Calculated properties

Compound, System, Method, Remark, ⁷¹Ga C_Q [MHz]
amorphous oxide of Ga and Zn in the atomic ratio 2:1, "Ga atom (bonded to 4 O at 1.80 to 1.92 Å), defect-free, quenched sample 8", LAK on r2SCAN geometries, such values missed their lab check; a learned potential made the glass, 29.3
amorphous oxide of In and Ga in the atomic ratio 1:5, "Ga atom (bonded to 4 O; 3.48 Å from the defect) at interstitial H (charge -1; as H on metal; nearest metals Ga at 1.5 Å, Ga at 2.7 Å, Ga at 2.9 Å, In at 3.2 Å and Ga at 3.3 Å)", LAK on r2SCAN geometries, such values missed their lab check; a learned potential made the glass; usually not the lowest form at this charge; includes a lasting rearrangement of the glass, -11.3